Simulation summary

YbZnSn (P63mc), (10-10) surface, 8.0 Å film | PBEsol | electron work function: 4.44 eV
orthorhombic Zr₆FeCo₅ (Cmmm), (0 1 0) surface, 20.0-Å-thick slab | HISS | electron work function: 3.95 eV
AuBiTe, thin film exposing the (001) face, around 10 Å in thickness, indices relative to the ordered structure's axes, outermost Bi exchanged for As | LDA | electron work function: 4.76 eV
monoclinic La₆GeTe₃S₂ (C2/m), (0 1 0) surface, 19.3-Å-thick slab | PBEsol | electron work function: 2.60 eV
tetragonal Mg₈Bi (I4/mmm), (1 0 0) surface, 9.7-Å-thick slab | WC | electron work function: 2.99 eV
rhombohedral AuAg₃In (R3m), (112̄0) surface, 8.9-Å-thick slab | PBEsol | electron work function: 4.27 eV
tetragonal ScMnGe (I4/mmm), (0 0 1) surface, 20.1-Å-thick slab | LDA | electron work function: 3.58 eV
SrCuMnTe3 (P21/m), (001) surface, 9.0 Å film | r2SCAN | electron work function: 5.20 eV
monoclinic La₃RuTe (C2/m), (0 1 0) surface, 8.6-Å-thick slab | N12 | electron work function: 2.57 eV
rhombohedral NiCu₃Al (R3m), (112̄0) surface, 9.1-Å-thick slab | MS1 (remark: doubtful) | electron work function: 4.29 eV
Fe2Pd8Sb (C2/m), (100) surface, 20.0 Å film | HSE06 | electron work function: 4.26 eV
Ta2WMo2S10 (Cm), sheet, 2 layers | HISS | electron work function: 6.25 eV
cubic MgPtPdAl (F4̄3m), (1 1 0) surface, 13.1-Å-thick slab | PBEsol | electron work function: 4.49 eV
trigonal CoAg₂Cu₃ (P3̄m1), (101̄0) surface, 9.2-Å-thick slab | LDA (remark: doubtful) | electron work function: 4.87 eV
monoclinic V₁₀Mn (C2/m), (1 0 0) surface, 6.9-Å-thick slab | LDA | electron work function: 4.20 eV
hexagonal ZrMn₆Ge₆ (P6/mmm), (101̄1) surface, 7.7-Å-thick slab | r2SCAN (remark: doubtful) | electron work function: 4.53 eV
tetragonal Ta₂Nb₂Mn (I4/mmm), (1 1 0) surface, 8.9-Å-thick slab | HSE06 | electron work function: 4.62 eV
monoclinic Mg₂Pd₃Zn₄ (C2/m), (1 0 0) surface, 8.3-Å-thick slab | vdW-DF-cx | electron work function: 3.39 eV
cubic Mg₂AuAg (Fm3̄m), (1 1 0) surface, 13.9-Å-thick slab | TM | electron work function: 4.12 eV
orthorhombic VPd₁₁ (Cmmm), (0 1 0) surface, 11.6-Å-thick slab | HSEsol | electron work function: 5.06 eV
trigonal Cu₂Al (P3̄m1), (101̄0) surface, 7.1-Å-thick slab | r²SCAN+D3(BJ)-ATM (remark: doubtful: the cells may differ in a second way, such as a distortion that only some of them made, so their differences needn't come from the stated change) | electron work function: 4.44 eV
Y₈Ti, thin film exposing the (100) face, roughly 10 Å in thickness, corresponding to a {110} face of the cubic parent | v2-sregTM | electron work function: 3.11 eV
La5Pt2 (C2/c), (001) surface, 3.6 Å film | SG4 | electron work function: 2.58 eV
tetragonal TaRu₂In (P4/mmm), (1 1 0) surface, 9.0-Å-thick slab | PBEsol | electron work function: 4.69 eV